Simulation summary

When Co at the Σ9 (114)[1-10] symmetric tilt grain boundary in fcc Rh (one solute atom per 1.23 nm²) is calculated with r2SCAN (remark: not checked against measurements; the host has moments that may be an artifact; the fracture surfaces are metastable), the solute energy at the fracture surface, left in place after cleavage, relative to substitutional solution in bulk Rh (negative = segregates) is -0.19 eV.
When interfacial F in the Rh(111)/Si3N4(0001) coincidence interface (beta polymorph of Si3N4) (one solute atom per 1.56 nm², matched at 25:3 surface cells, rotated by 30°, Si3N4 strained by 2% and 2%) is calculated with r2SCAN (remark: not checked against measurements; an idealized interface, with no sites tried inside the Si3N4; the host has moments that may be an artifact; may not be fully relaxed), the solute segregation energy to the free Rh fracture surface relative to a substitutional site in bulk Rh (negative if bound) is -3.74 eV.